formula	symmetry	case	functional	remark	defect formation enthalpy ΔH_f [eV]
monoclinic As₆Mo₃Nb	No. 8	Nb_Mo[0] defect (next to 6 As, 3 Mo and 2 Nb), 30-site supercell, all Δμ = 0 relative to the elemental phases	DFT (r2SCAN)	-	-0.5
trigonal Hf₂Se₁₀Sn₂Zr	No. 164	Se_Sn[0] defect, 45-site supercell, all Δμ = 0 relative to the elemental phases	HSE06+D3(BJ)	doubtful: it includes the strain energy of another functional's geometry	2.2
SrRuAlO6	P312	neutral O vacancy, 27-atom cell, from the pure elements	DFT-PBEsol	-	0.9
Ge2Sb4S3Te5	Cm	neutral Te vacancy (site 4 of 5), 42-atom cell, from the pure elements	PET-MAD-S 1.6 (machine-learned potential)	doubtful: it includes the strain energy of another functional's geometry	1.1
tetragonal ordered Mg₀.₂Zn₀.₈Se	No. 82	Vac_Se[0] defect (next to 4 Zn), 30-site supercell, all Δμ = 0 relative to the elemental phases	r2SCAN+D3(BJ)	-	4.1
Ta4Nb4AsP7	Cm	neutral Nb vacancy (site 4 of 4), 32-atom cell, from the pure elements	MS-PBEl	doubtful: it includes the strain energy of another functional's geometry	4.7
monoclinic Mg₂Pb₅S₅Se₂	No. 8	Se_S[0] defect (site 4 of 5), 42-site supercell, all Δμ = 0 relative to the elemental phases	DFT-PBEsol	doubtful: it relaxed to a cell whose proportions differ from the given one's by over 8%	0.2
trigonal ordered Sn₀.₀₆₂₅Si₀.₉₃₇₅	No. 156	Vac_Si[0] defect (site 8 of 15), 64-atom supercell, Sn-rich conditions	DFT (r2SCAN)	doubtful: the cells may differ in a second way, such as a distortion that only some of them made, so their differences needn't come from the stated change	3.5
Pd9Ni2Te	P4/mmm	neutral Te-on-Pd antisite (site 4 of 4), 24-atom cell, from the pure elements	DFT (LDA)	doubtful: it includes the strain energy of another functional's geometry	-0.8
tetragonal AgGa₂Sc₂	No. 127	Vac_Ga[0] defect, 30-site supercell, all Δμ = 0 relative to the elemental phases	DFT-PBEsol	-	1.9
monoclinic CMo₅N₇Nb₃	No. 6	Vac_Nb[0] defect (site 1 of 3), 32-site supercell, all Δμ = 0 relative to the elemental phases	DFT-PBEsol	-	2.4
trigonal FeSi₂Zr₆	No. 157	Vac_Si[0] defect, 27-site supercell, all Δμ = 0 relative to the elemental phases	DFT (r2SCAN)	-	3.6